Compound & Symmetry & Theory & Result \\
\hline
tetragonal Ba2S & P4/nmm & r²SCAN & spin polarization P of the electric current (P < 0 for minority spin) 0.00 %; minimum directional plasma frequency 0.89 eV; free-carrier plasma frequency along the direction where it is highest 2.46 eV; resistivity–MFP product 36.2 10⁻¹⁶ Ω m²; ρ × λ (best axis) 26.0 10⁻¹⁶ Ω m²; resistivity × electron MFP, worst axis 164.0 10⁻¹⁶ Ω m² \\
CuAu-I-type platinum manganese & - & r²SCAN & spin polarization P of the electric current (P < 0 for minority spin) 0.00 %; minimum directional plasma frequency 2.60 eV; free-carrier plasma frequency along the direction where it is highest 2.64 eV; resistivity–MFP product 51.3 10⁻¹⁶ Ω m²; ρ × λ (best axis) 51.2 10⁻¹⁶ Ω m²; resistivity × electron MFP, worst axis 51.5 10⁻¹⁶ Ω m² \\
cubic Li2AgIn & F-43m & r²SCAN & spin polarization P of the electric current (P < 0 for minority spin) 0.00 %; minimum directional plasma frequency 7.56 eV; free-carrier plasma frequency along the direction where it is highest 7.56 eV; resistivity–MFP product 9.8 10⁻¹⁶ Ω m²; ρ × λ (best axis) 9.8 10⁻¹⁶ Ω m²; resistivity × electron MFP, worst axis 9.8 10⁻¹⁶ Ω m² \\
orthorhombic Sr3Si4 & Immm & r²SCAN & spin polarization P of the electric current (P < 0 for minority spin) 0.00 %; minimum directional plasma frequency 2.05 eV; free-carrier plasma frequency along the direction where it is highest 4.40 eV; resistivity–MFP product 24.0 10⁻¹⁶ Ω m²; ρ × λ (best axis) 12.8 10⁻¹⁶ Ω m²; resistivity × electron MFP, worst axis 43.5 10⁻¹⁶ Ω m² \\
orthorhombic Sr2SnBi2 & Immm & r2SCAN+rVV10 & spin polarization P of the electric current (P < 0 for minority spin) 0.00 %; root-mean-square Fermi speed ⟨v_F²⟩^(1/2) 7.45 10⁵ m/s; minimum directional plasma frequency 1.97 eV; resistivity–MFP product 25.2 10⁻¹⁶ Ω m²; ρ × λ (best axis) 16.4 10⁻¹⁶ Ω m²; resistivity × electron MFP, worst axis 72.4 10⁻¹⁶ Ω m² \\
A15 V3Pt & Pm-3n & r²SCAN & spin polarization P of the electric current (P < 0 for minority spin) 0.00 %; minimum directional plasma frequency 2.63 eV; free-carrier plasma frequency along the direction where it is highest 2.63 eV; resistivity–MFP product 14.4 10⁻¹⁶ Ω m²; ρ × λ (best axis) 14.4 10⁻¹⁶ Ω m²; resistivity × electron MFP, worst axis 14.4 10⁻¹⁶ Ω m² \\
ScZr4N4 & I4/m & r²SCAN & spin polarization P of the electric current (P < 0 for minority spin) 0.00 %; minimum directional plasma frequency 3.68 eV; free-carrier plasma frequency along the direction where it is highest 4.85 eV; resistivity–MFP product 15.3 10⁻¹⁶ Ω m²; ρ × λ (best axis) 12.4 10⁻¹⁶ Ω m²; resistivity × electron MFP, worst axis 17.3 10⁻¹⁶ Ω m² \\
orthorhombic titanium digermanide & Cmcm & r²SCAN & spin polarization P of the electric current (P < 0 for minority spin) 0.00 %; minimum directional plasma frequency 1.92 eV; free-carrier plasma frequency along the direction where it is highest 3.43 eV; resistivity–MFP product 26.4 10⁻¹⁶ Ω m²; ρ × λ (best axis) 20.4 10⁻¹⁶ Ω m²; resistivity × electron MFP, worst axis 50.0 10⁻¹⁶ Ω m² \\
TiMoB & Cmcm & r²SCAN & spin polarization P of the electric current (P < 0 for minority spin) 0.00 %; minimum directional plasma frequency 3.07 eV; free-carrier plasma frequency along the direction where it is highest 6.18 eV; resistivity–MFP product 10.0 10⁻¹⁶ Ω m²; ρ × λ (best axis) 6.8 10⁻¹⁶ Ω m²; resistivity × electron MFP, worst axis 24.3 10⁻¹⁶ Ω m² \\
cubic V3Zn & Pm-3n & r²SCAN & spin polarization P of the electric current (P < 0 for minority spin) 0.00 %; minimum directional plasma frequency 2.53 eV; free-carrier plasma frequency along the direction where it is highest 2.53 eV; resistivity–MFP product 14.2 10⁻¹⁶ Ω m²; ρ × λ (best axis) 14.2 10⁻¹⁶ Ω m²; resistivity × electron MFP, worst axis 14.2 10⁻¹⁶ Ω m² \\
tetragonal TaMo2Be2 & P4/mbm & r²SCAN & spin polarization P of the electric current (P < 0 for minority spin) 0.00 %; minimum directional plasma frequency 3.09 eV; free-carrier plasma frequency along the direction where it is highest 5.59 eV; resistivity–MFP product 15.8 10⁻¹⁶ Ω m²; ρ × λ (best axis) 8.7 10⁻¹⁶ Ω m²; resistivity × electron MFP, worst axis 26.6 10⁻¹⁶ Ω m² \\
orthorhombic LuOs2Al10 & Cmcm & r²SCAN & spin polarization P of the electric current (P < 0 for minority spin) 0.00 %; minimum directional plasma frequency 1.86 eV; free-carrier plasma frequency along the direction where it is highest 2.30 eV; resistivity–MFP product 38.7 10⁻¹⁶ Ω m²; ρ × λ (best axis) 33.7 10⁻¹⁶ Ω m²; resistivity × electron MFP, worst axis 46.8 10⁻¹⁶ Ω m² \\
orthorhombic MgCu2 & Cmcm & r2SCAN+rVV10 & spin polarization P of the electric current (P < 0 for minority spin) 0.00 %; root-mean-square Fermi speed ⟨v_F²⟩^(1/2) 10.99 10⁵ m/s; minimum directional plasma frequency 7.37 eV; resistivity–MFP product 9.2 10⁻¹⁶ Ω m²; ρ × λ (best axis) 8.4 10⁻¹⁶ Ω m²; resistivity × electron MFP, worst axis 9.9 10⁻¹⁶ Ω m² \\
orthorhombic LiAu2Ga2 & Pmmn & r2SCAN+rVV10 & spin polarization P of the electric current (P < 0 for minority spin) 0.00 %; root-mean-square Fermi speed ⟨v_F²⟩^(1/2) 10.27 10⁵ m/s; minimum directional plasma frequency 5.79 eV; resistivity–MFP product 10.5 10⁻¹⁶ Ω m²; ρ × λ (best axis) 8.4 10⁻¹⁶ Ω m²; resistivity × electron MFP, worst axis 15.9 10⁻¹⁶ Ω m² \\
orthorhombic YPtAl & Pnma & r²SCAN & spin polarization P of the electric current (P < 0 for minority spin) 0.00 %; minimum directional plasma frequency 2.88 eV; free-carrier plasma frequency along the direction where it is highest 3.86 eV; resistivity–MFP product 19.4 10⁻¹⁶ Ω m²; ρ × λ (best axis) 16.8 10⁻¹⁶ Ω m²; resistivity × electron MFP, worst axis 25.5 10⁻¹⁶ Ω m² \\
tetragonal SrGa3Ge & I4mm & r2SCAN+rVV10 & spin polarization P of the electric current (P < 0 for minority spin) 0.00 %; root-mean-square Fermi speed ⟨v_F²⟩^(1/2) 9.89 10⁵ m/s; minimum directional plasma frequency 2.30 eV; resistivity–MFP product 19.0 10⁻¹⁶ Ω m²; ρ × λ (best axis) 14.1 10⁻¹⁶ Ω m²; resistivity × electron MFP, worst axis 63.5 10⁻¹⁶ Ω m² \\
hexagonal TaNb2B6 & P6/mmm & r2SCAN+rVV10 & spin polarization P of the electric current (P < 0 for minority spin) 0.00 %; root-mean-square Fermi speed ⟨v_F²⟩^(1/2) 8.56 10⁵ m/s; minimum directional plasma frequency 7.72 eV; resistivity–MFP product 6.6 10⁻¹⁶ Ω m²; ρ × λ (best axis) 6.1 10⁻¹⁶ Ω m²; resistivity × electron MFP, worst axis 7.8 10⁻¹⁶ Ω m² \\
In3Se2 & R-3m & r2SCAN+rVV10 & spin polarization P of the electric current (P < 0 for minority spin) 0.00 %; root-mean-square Fermi speed ⟨v_F²⟩^(1/2) 7.81 10⁵ m/s; minimum directional plasma frequency 3.60 eV; resistivity–MFP product 27.9 10⁻¹⁶ Ω m²; ρ × λ (best axis) 26.5 10⁻¹⁶ Ω m²; resistivity × electron MFP, worst axis 31.2 10⁻¹⁶ Ω m² \\
spinel CuRh2S4 & Fd-3m & r²SCAN & spin polarization P of the electric current (P < 0 for minority spin) 0.00 %; minimum directional plasma frequency 1.88 eV; free-carrier plasma frequency along the direction where it is highest 1.88 eV; resistivity–MFP product 26.0 10⁻¹⁶ Ω m²; ρ × λ (best axis) 26.0 10⁻¹⁶ Ω m²; resistivity × electron MFP, worst axis 26.0 10⁻¹⁶ Ω m² \\
Sr4In2N & I41/amd & r²SCAN & spin polarization P of the electric current (P < 0 for minority spin) 0.00 %; minimum directional plasma frequency 1.07 eV; free-carrier plasma frequency along the direction where it is highest 2.39 eV; resistivity–MFP product 41.3 10⁻¹⁶ Ω m²; ρ × λ (best axis) 29.9 10⁻¹⁶ Ω m²; resistivity × electron MFP, worst axis 169.1 10⁻¹⁶ Ω m² \\
tetragonal Ta2Be & I4/mcm & r²SCAN & spin polarization P of the electric current (P < 0 for minority spin) 0.00 %; minimum directional plasma frequency 3.83 eV; free-carrier plasma frequency along the direction where it is highest 4.82 eV; resistivity–MFP product 12.3 10⁻¹⁶ Ω m²; ρ × λ (best axis) 9.3 10⁻¹⁶ Ω m²; resistivity × electron MFP, worst axis 14.6 10⁻¹⁶ Ω m² \\
NiAs-type titanium monoantimonide & - & r²SCAN & spin polarization P of the electric current (P < 0 for minority spin) 0.00 %; minimum directional plasma frequency 1.65 eV; free-carrier plasma frequency along the direction where it is highest 2.79 eV; resistivity–MFP product 26.4 10⁻¹⁶ Ω m²; ρ × λ (best axis) 16.2 10⁻¹⁶ Ω m²; resistivity × electron MFP, worst axis 38.3 10⁻¹⁶ Ω m² \\
monoclinic KSn4S8 & C2/m & r2SCAN+rVV10 & spin polarization P of the electric current (P < 0 for minority spin) 0.00 %; root-mean-square Fermi speed ⟨v_F²⟩^(1/2) 4.94 10⁵ m/s; minimum directional plasma frequency 0.06 eV; resistivity–MFP product 46.6 10⁻¹⁶ Ω m²; ρ × λ (best axis) 31.0 10⁻¹⁶ Ω m²; plasma frequency along the a axis 2.80 eV \\
monoclinic HgTi5S8 & C2/m & r2SCAN+rVV10 & spin polarization P of the electric current (P < 0 for minority spin) 0.00 %; root-mean-square Fermi speed ⟨v_F²⟩^(1/2) 1.96 10⁵ m/s; minimum directional plasma frequency 0.85 eV; resistivity–MFP product 47.2 10⁻¹⁶ Ω m²; ρ × λ (best axis) 30.2 10⁻¹⁶ Ω m²; resistivity × electron MFP, worst axis 129.1 10⁻¹⁶ Ω m² \\